Calculated properties

According to LAK on r2SCAN geometries, an O atom (neighbours Ga at 1.84 Å (which has 4 O), Ga at 1.97 Å (5 O), In at 2.28 Å (5 O), In at 2.45 Å (6 O); 2.19 Å from the defect) at an O vacancy (charge +1; the missing O was bonded to 1 In, 1 Ga and 1 Zn; nearest metals In at 1.9 Å, Zn at 2.1 Å, Ga at 2.3 Å, In at 3.0 Å and In at 3.4 Å) in glassy InGaZnO4 (remark: not checked against measurements; a learned potential made the glass; it may ionize in a larger cell; this form is never the stable one in HSE06) has a one-third of the trace of the ¹⁷O hyperfine tensor of -115 MHz, a principal ¹⁷O HFCC (smallest in magnitude) of -102 MHz, a ¹⁷O hyperfine principal value (intermediate in magnitude) of -103 MHz and an oxygen-17 principal hyperfine parameter A of largest magnitude of -140 MHz.